According to r²SCAN+rVV10//rev-vdW-DF2, the reaction Ru(CH2CHCH2)2(cod)* + O* → Ru(CH2CHCH2)(CH2CCH2)(cod)* + OH* on Ru(0001) (cod: 1,5-cyclooctadiene) (remark: this method puts whole depositions too far uphill; a bond is so stretched that an adsorbate may be little more than its pieces) has an energy of reaction with all species adsorbed separately of -1.63 eV.
According to transition-state theory on ωB97M-V//r²SCAN+rVV10, the reaction O-[C4H12NSi]* + AlMe2(OiPr) → O-AlMe(OiPr)* + [C4H12NSi]Me (AlMe2(OiPr) = isopropoxodimethylaluminium) at a full inhibitor layer of bis(dimethylamino)dimethylsilane (bound by SiMe2(NMe2)2 + H* → SiC4H12N* + C2H7N; 1.8 per nm²), less one molecule per cell, on amorphous Al2O3 with 7.2 OH per nm² (1.11 nm² cell, gas at 10 Pa) (remark: not checked against measurements; from a constrained structure, not a true saddle; one patch of a glass that a learned potential made; other bonds change too; the slab has a lower form; with estimated vibrations) has a log10 of the site-normalized net reaction rate in s⁻¹ at 150 °C, with competing channels neglected of -7.3, a log10 of the site-normalized net reaction rate in s⁻¹ at 250 °C, with competing channels neglected of -3.4 and a log10 of the site-normalized net reaction rate in s⁻¹ at 350 °C, with competing channels neglected of -0.8.
According to r²SCAN+rVV10, the reaction Ta(NMe2)5 → Ta(NMe2)4* + NMe2* (Ta(NMe2)5 = pentakis(dimethylamido)tantalum) at a full inhibitor layer of butanethiol (bound by BuSH → C4H9* + S* + ½ H2; 2.7 per nm²) on pristine W(110) (A = 1.48 nm² per cell) (remark: an unconfirmed saddle; the inhibitors move aside, over an unknown barrier) has a length of the reacting Ta–N bond in the transition-state structure of 3.01 Å and a length of the reacting N–W bond in the transition-state structure of 2.34 Å.
At the LAK + Landauer transport level, substitutional Al on Sc sites at the Σ5 (310)[001] STGB in L1₂ Al3Sc (solute coverage of 0.95 nm⁻²) (remark: the same calculation in r2SCAN missed its lab check on pure metals' clean boundaries; may not be converged) shows a solute contribution to the specific grain boundary resistance of -0.080 fΩ m², a RA of 1.73 fΩ m², a mean electron reflection probability of 50.0 % and an area-normalised Landauer conductance, G/A of 0.2887 ×10¹⁵ S/m².
According to optB88-vdW//rev-vdW-DF2, the Rh(111) surface reaction cyclo[CH2CH2CH2CHCH2CH2CHCH]* → 1,5-cyclooctadiene* + H* (cod: 1,5-cyclooctadiene) (remark: the same calculation in rev-vdW-DF2 missed its lab check) has a transition-state energy relative to the adsorbed reactant of 0.51 eV.
At the ωB97M(2)//PBE0-D3(BJ) level, the gas-phase reaction PF3 + H2O → PF2(OH) + HF (remark: not checked against measurements) shows an enthalpy of reaction at 298 K of 18.3 kJ/mol.
According to RPBE//rev-vdW-DF2, decomposition of adsorbed CCCCC to adsorbed CCCC and adsorbed atomic carbon on Si-terminated TaSi2(10-12) (remark: the surface itself rearranges) has a transition-state energy relative to the adsorbed reactant of 1.40 eV.
At the ωB97M-V//ωB97X-D3(BJ) level, gaseous WFCl4⁺ (cation of: tetrachlorofluorotungsten) shows a spin multiplicity of the ground state of 1.